compound  symmetry  system  method  remark  result
BaSn3  P63/mmc  (0001) surface, 10.8 Å film  DFT (PBEsol)  -  avg. NN distance rNN 3.139 angstrom; distance between the top and bottom atomic planes of the slab 8.171 angstrom; shortest interatomic distance 2.984 angstrom
In2O3  Pbcn  (100) surface, 11.9 Å film  DFT (PBEsol)  -  avg. NN distance rNN 2.110 angstrom; distance between the top and bottom atomic planes of the slab 10.29 angstrom; shortest interatomic distance 2.059 angstrom
Pd2GeSi  P2_1  (100) slab, d_slab = 14.8 Å  DFT (PBEsol)  -  avg. NN distance rNN 2.473 angstrom; distance between the top and bottom atomic planes of the slab 13.45 angstrom; shortest interatomic distance 2.397 angstrom
Ag2CuAl2  C2/m  (001) slab, d_slab = 4.6 Å  DFT (PBE)  -  avg. NN distance rNN 2.693 angstrom; distance between the top and bottom atomic planes of the slab 3.273 angstrom; shortest interatomic distance 2.688 angstrom
γ-MoC  -  (11-20) slab, d_slab = 5.8 Å  DFT (PBE)  -  avg. NN distance rNN 2.090 angstrom; distance between the top and bottom atomic planes of the slab 4.156 angstrom; shortest interatomic distance 2.027 angstrom
SrCuO2  Cmcm  (001) surface, 8.0 Å film  DFT (PBE)  -  avg. NN distance rNN 2.044 angstrom; distance between the top and bottom atomic planes of the slab 6.087 angstrom; shortest interatomic distance 1.880 angstrom
NiCu2  Immm  (100) slab, d_slab = 5.0 Å  DFT (PBEsol)  -  avg. NN distance rNN 2.408 angstrom; distance between the top and bottom atomic planes of the slab 3.617 angstrom; shortest interatomic distance 2.374 angstrom
Heusler LiNi2Sn  -  (110) slab, d_slab = 8.5 Å  DFT (PBE)  -  avg. NN distance rNN 2.528 angstrom; distance between the top and bottom atomic planes of the slab 6.966 angstrom; shortest interatomic distance 2.428 angstrom
wurtzite MgTe  -  (10-10) slab, d_slab = 16.0 Å  DFT (PBE)  -  avg. NN distance rNN 2.775 angstrom; distance between the top and bottom atomic planes of the slab 13.78 angstrom; shortest interatomic distance 2.684 angstrom
Ni3Cd2Sn2  C2/m  (001) surface, 14.7 Å film  DFT (PBE)  -  avg. NN distance rNN 2.572 angstrom; distance between the top and bottom atomic planes of the slab 13.16 angstrom; shortest interatomic distance 2.486 angstrom
LiMg2  R32  (10-10) surface, 9.5 Å film  DFT (PBE)  -  avg. NN distance rNN 3.051 angstrom; distance between the top and bottom atomic planes of the slab 8.130 angstrom; shortest interatomic distance 3.004 angstrom
ScBiSb2Se3Te3  Pm  sheet, 2 ML  PBE+D3(BJ)  -  avg. NN distance rNN 2.815 angstrom; thickness between the outermost atoms 17.14 angstrom; mean interlayer d-spacing 9.907 angstrom
Ag3Al4  R3m  (11-20) surface, 4.4 Å film  DFT (PBEsol)  -  avg. NN distance rNN 2.594 angstrom; distance between the top and bottom atomic planes of the slab 2.947 angstrom; shortest interatomic distance 2.563 angstrom
Pb5Sb  R32  (10-10) slab, d_slab = 5.2 Å  DFT (PBEsol)  -  avg. NN distance rNN 3.167 angstrom; distance between the top and bottom atomic planes of the slab 3.260 angstrom; shortest interatomic distance 2.995 angstrom
Y2ScGaN4  R3m  (11-20) surface, 4.9 Å film  DFT (PBEsol)  -  avg. NN distance rNN 2.035 angstrom; distance between the top and bottom atomic planes of the slab 3.828 angstrom; shortest interatomic distance 1.785 angstrom
AuInSn  -  (110) film, thickness ~9 Å, Al replacing the outermost In atoms  DFT (PBE)  -  avg. NN distance rNN 2.770 angstrom; thickness between the outermost atoms 7.828 angstrom; nearest-neighbour distance from a substitution site to the rest of the slab 2.663 angstrom
A-type Y2O3  -  (11-20) slab, d_slab = 5.5 Å  DFT (PBE)  -  avg. NN distance rNN 2.187 angstrom; distance between the top and bottom atomic planes of the slab 3.937 angstrom; shortest interatomic distance 2.098 angstrom
TiMoSi2  Pmn2_1  (100) slab, d_slab = 5.9 Å  r2SCAN meta-GGA  -  avg. NN distance rNN 2.444 angstrom; distance between the top and bottom atomic planes of the slab 4.128 angstrom; shortest interatomic distance 2.396 angstrom
Rh2Al9  -  (001) film, thickness ~9 Å, Ru replacing the outermost Al atoms  DFT (PBEsol)  -  avg. NN distance rNN 2.414 angstrom; thickness between the outermost atoms 7.249 angstrom; nearest-neighbour distance from a substitution site to the rest of the slab 2.346 angstrom
InGa4P5  Cm  (010) slab, d_slab = 3.9 Å  r2SCAN meta-GGA  -  avg. NN distance rNN 2.303 angstrom; distance between the top and bottom atomic planes of the slab 2.567 angstrom; shortest interatomic distance 2.278 angstrom
Be3Mn  Pm-3m  (111) surface, 9.3 Å film  DFT (PBEsol)  -  avg. NN distance rNN 2.196 angstrom; distance between the top and bottom atomic planes of the slab 7.576 angstrom; shortest interatomic distance 2.115 angstrom
MgPb  C2/m  (100) slab, d_slab = 5.5 Å  DFT (PBEsol)  doubtful  avg. NN distance rNN 3.163 angstrom; shortest interatomic distance 3.163 angstrom
PdPtTe2  R3m  (11-20) slab, d_slab = 6.0 Å  DFT (PBEsol)  -  avg. NN distance rNN 2.590 angstrom; distance between the top and bottom atomic planes of the slab 4.307 angstrom; shortest interatomic distance 2.554 angstrom
WMoSi4  -  (100) film, approximately 8 Å in thickness, {001}-oriented in the parent tetragonal frame, germanium in place of the outermost silicon  DFT (PBE)  -  avg. NN distance rNN 2.625 angstrom; thickness between the outermost atoms 6.783 angstrom; nearest-neighbour distance from a substitution site to the rest of the slab 2.705 angstrom
InSb2S4Cl  C2/m  sheet, 2 ML  r²SCAN+D3(BJ)  -  avg. NN distance rNN 2.530 angstrom; thickness between the outermost atoms 9.640 angstrom; mean interlayer d-spacing 5.691 angstrom
Sb2SeTe2  R3m  sheet, 1 monolayer  PBE+D3(BJ)  -  avg. NN distance rNN 2.947 angstrom; thickness between the outermost atoms 7.287 angstrom; a-axis length 4.157 angstrom
WGeSi  Cmcm  (001) slab, d_slab = 9.3 Å  DFT (PBE)  -  avg. NN distance rNN 2.559 angstrom; distance between the top and bottom atomic planes of the slab 7.600 angstrom; shortest interatomic distance 2.528 angstrom
Hg5Se2Te3  C2  (100) surface, 5.1 Å film  DFT (PBE)  doubtful: the cells may differ in a second way, such as a distortion that only some of them made, so their differences needn't come from the stated change  avg. NN distance rNN 2.594 angstrom; distance between the top and bottom atomic planes of the slab 4.150 angstrom
AlP  -  (110) film, about 12 Å thick, with N for the outermost P  DFT (PBEsol)  -  avg. NN distance rNN 2.139 angstrom; thickness between the outermost atoms 8.423 angstrom; nearest-neighbour distance from a substitution site to the rest of the slab 1.869 angstrom
Ca2NCl  P-3m1  (11-20) slab, d_slab = 7.2 Å  DFT (PBE)  -  avg. NN distance rNN 2.388 angstrom; distance between the top and bottom atomic planes of the slab 5.675 angstrom; shortest interatomic distance 2.190 angstrom
NbMoCN  P3m1  (11-20) slab, d_slab = 8.8 Å  DFT (PBE)  -  avg. NN distance rNN 2.106 angstrom; distance between the top and bottom atomic planes of the slab 7.154 angstrom; shortest interatomic distance 2.026 angstrom
Pb2TeS  R-3m  (11-20) surface, 8.7 Å film  DFT (PBEsol)  -  avg. NN distance rNN 2.812 angstrom; distance between the top and bottom atomic planes of the slab 6.812 angstrom; shortest interatomic distance 2.733 angstrom